Computed values

## Ca3AgAl3Ge2 (P-62m)
DFT-r2SCAN results
Bader volume averaged over Ca sites: 13.8 Å³
Bader volume averaged over Ag sites: 30.1 Å³
Bader volume averaged over Al sites: 16.5 Å³
Bader volume averaged over Ge sites: 34.0 Å³

## monoclinic Ba2CuSi2O7
DFT-r2SCAN results
Bader volume averaged over Ba sites: 25.1 Å³
Bader volume averaged over Cu sites: 11.8 Å³
Bader volume averaged over Si sites: 2.8 Å³
Bader volume averaged over O sites: 16.1 Å³